When hcp Y is calculated with r2SCAN, the lattice constant a is 3.685 Å and the lattice constant c is 5.703 Å. Experimentally, Y (P63/mmc) has a = 3.65, c = 5.73 Å (293 K).
We ran PBEsol on the (111) face of L12 Fe3Pd (film 8.5 angstroms in thickness) and found that its mean distance to the nearest neighbour is 2.540 Å, its distance between the film's outermost nuclei is 6.402 Å and its shortest distance between two atoms is 2.516 Å.
When a neutral tellurium vacancy in a sheet of SnPtTeSSe2 (cell size N_atoms = 36) is calculated with PBEsol (remark: doubtful), the electron affinity is 4.69 eV.
When the (0001) face of hexagonal Ni3Sn (film 8.4 angstroms in thickness) is calculated with WC (remark: doubtful: it includes the strain energy of another functional's geometry), the surface energy is 1.63 J/m2.